| Compound | Space group | Case | Functional | Remark | Result |
|---|---|---|---|---|---|
| polar orthorhombic (Pca21) HfO2 with Gd on 6.25% of the cation sites and compensating vacancies on 1.56% of the O sites | - | clamped to the polar phase's (111) plane at -2% biaxial strain, in its own lowest orientation, one quasi-random Hf30Gd2O63 cell | PBEsol | not checked against measurements | minimum pseudocubic lattice parameter 5.013 Å; intermediate axis length of the pseudocubic unit cell 5.045 Å; longest pseudocubic lattice parameter 5.198 Å |
| amorphous oxide of In and Zn in the atomic ratio 1:2 | - | O atom (bonded to 1 In and 3 Zn at 2.00 to 2.17 Å), undefected host, quenched structure no. 4 | HSE06 on r2SCAN geometries | such values missed their lab check; a learned potential made the glass; the sign means little, as η is near 1 | NQCC C_Q for ¹⁷O 2.23 MHz |
| a single Bi adatom at a close-packed step of Ir(100) | - | - | r2SCAN+rVV10 | - | E_step − E_terrace (adatom at the lower step edge) 0.087 eV |
| 4H-silicon carbide | #186 | Ti_Si-Cl_C pair, 4H polytype, charge +1, spin 1, on the quasi-cubic site of C and the quasi-cubic site of Si, about Cs symmetry, nucleus: Ti with 4 C at 1.96 to 2.38 Å, 1 Cl at 2.41 Å and 1 Si at 2.63 Å, part of the defect and with the most spin | r2SCAN on HSE06 geometries | transition-metal guests' couplings missed their lab check; the ground state is unsure; much of the isotropic part may be the PAW potential's error; the orbital term is left out, and may be large; in a test radical the isotropic part was over 25% off the all-electron value | A_iso(⁴⁷Ti) 11.2 MHz |
| substitutional Ta replacing one Ti atom at a depth of 2.2 Å beneath the TiN(100) surface | - | - | r2SCAN+rVV10 on rescaled rev-vdW-DF2 geometries | the same calculation in rev-vdW-DF2 missed its lab check on pure metals | E_sub (Ta replacing Ti, solid Ta and Ti as references) 1.84 eV |
| As dangling bond (backed by two Ga and one Al) with S in place of the As near the interface of Al2O3 on As-terminated GaAs(001) | - | 1.0 Å inside GaAs from interface 2, where its bottom As-terminated (001) surface meets Al2O3 | HSE06 | one site in one model; this method missed its lab check | isotropic As-75 hyperfine coupling constant of the atom with the largest spin density, charge state +1 79.5 MHz |
| Al3Li | #221 | point defect Cl_i | PBEsol + defect scattering theory | not checked against measurements; less reliable, as a host atom has left its site | dρ_0/dc (c → 0) 13.0 μΩ cm per at.% |
| the reaction Al(Me-amd)(CH3)* → Al(Me-amd)* + CH3* on Al/Cu-terminated η2-CuAl(001) (axes b < c < a) | - | Me-amd: N,N'-dimethylacetamidinate | r2SCAN+rVV10//rev-vdW-DF2 | this method puts whole depositions too far uphill | ΔrE for separately adsorbed species 0.93 eV |
| Ge(111), with one H on each top Ge atom, after replacing 2.4 H per nm² by F | - | 1.25 nm² cell | r2SCAN+rVV10 | from a provisional projection | mean ICOHP per F–Ge bond, added F with 1 Ge neighbours -6.62 eV; mean F-Ge bond order (ICOBI) for added F bonded to 1 Ge 0.65 |
| single gas-phase pair of neutral Os and Tl atoms | - | head-on impact, CM-frame energies, lowest electronic state obtained | scalar-relativistic ωB97M-V | not checked against measurements; lacks spin-orbit coupling, which matters here | classical turning point at 1 eV 2.124 Å; classical turning point at 3 eV 2.015 Å; classical turning point at 10 eV 1.820 Å; classical turning point at 30 eV 1.577 Å; classical turning point at 100 eV 1.289 Å |
| short-circuited TiN(111)/ZrO2(001)/TiN(111) capacitor with a polar Pca2_1 film and Ti-terminated electrodes | - | 8 cation planes thick, rock-salt TiN strained to fit the film, abrupt single-domain model, polarization counted from cubic fluorite, with 1/2 O added and 1/2 H added for each outermost cation at its top interface | LDA on r2SCAN+rVV10 geometries | not checked against measurements; a band edge is near the Fermi level in r2SCAN+rVV10, so carriers may spill into the film; electrons in the film probably pin an interface's barrier; such voltages were far off in lab checks, mostly with the wrong sign | (φn^top − φn^bottom)/e at zero displacement field 0.19 V |
| reaction Ti(N(CH3)2)2Cl2* → Ti(N(CH3)2)Cl2* + N(CH3)2* on Si-terminated C54-TiSi2(111) precovered with 7.3 CH3 per nm² | - | simulation cell of 1.36 nm² in the surface plane | rev-vdW-DF2 | the layer has a lower arrangement that the search missed; the surface itself rearranges; counts from the reactant's rearranged layer; the top may be too high, as its layer is in a higher form than the reactant's; may include a further rebuilding of the surface; a lower path, on which other bonds change too, may exist | d(Ti–N) at the transition state for the bond being cleaved 3.27 Å; ν‡ (magnitude of the imaginary frequency, fixed slab) 18 cm^-1; net Bader charge of the adsorbate at the transition state -0.54 e; zero-point energy contribution to the forward activation barrier 0.06 eV |
| Si(110) covered with hydrogen except at the reacting site | - | band of the antisymmetric C-H stretch of CH3 bonded to Ga (4 modes per cell) at the reacting site after the step Ga(CH3)3(g) → Ga(CH3)2* + CH3* (at two bonded surface atoms (bare Si and bare Si)), lateral cell size 1.3 nm² | r2SCAN+rVV10 | the product may have lower forms | minimum harmonic wavenumber among the band's modes 3079 cm^-1; ν̃_harm of the band's highest-wavenumber component 3129 cm^-1; harmonic vibrational frequency for an electric field normal to the surface 3109 cm^-1; harmonic vibrational wavenumber for polarisation in the surface plane 3096 cm^-1 |
| amorphous Ga-Zn oxide (Ga:Zn = 1:2) | - | O atom (bonded to 1 Ga and 3 Zn; 3.77 Å from the defect) at interstitial H (charge +1; as a hydroxyl; nearest metals Zn at 2.5 Å, Ga at 2.5 Å, Zn at 2.6 Å, Zn at 2.9 Å and Zn at 3.1 Å) | r²SCAN | not checked against measurements; a learned potential made the glass; without the cell's charged background, about 0.2 eV higher per unit of positive charge; with the core hole its sign may differ | initial-state O 1s binding energy relative to the average for oxygen in the defect-free film 0.28 eV; initial-state contribution to the O 1s binding energy shift, referenced to the same atom with no defect present 0.00 eV |
| AlP:Zn (F-43m, N_Zn = 3.8×10²⁰ cm⁻³, 1.56% of Al sites) | - | neutral dopants in a periodic supercell, undoped r2SCAN lattice parameters, without SOC | LAK on r2SCAN geometries | not checked against measurements | energy of the VBM above the Fermi level for the undoped host at the same hole concentration, assuming rigid bands 0.080 eV; DOS at the Fermi level in the rigid-band approximation (undoped host, same hole density) 7e+21 per eV per cm³ |
| amorphous 3:1:2 indium-gallium-zinc oxide | - | O atom (bonded to 1 In and 3 Zn; 3.48 Å from the defect) at an O vacancy with one H 3.3 Å away (charge -1; as H on metal; the missing O was bonded to 3 In and 1 Zn; the metals nearest to the vacant site are In at 1.7 Å, In at 2.1 Å, In at 2.5 Å, In at 2.7 Å and Zn at 3.7 Å) | LAK on r2SCAN geometries | such values missed their lab check; a learned potential made the glass; it may ionize in a larger cell; metals trap two of the electrons, and in HSE06 such forms are almost never as stable as charge +1 | NQCC C_Q for ¹⁷O 2.37 MHz |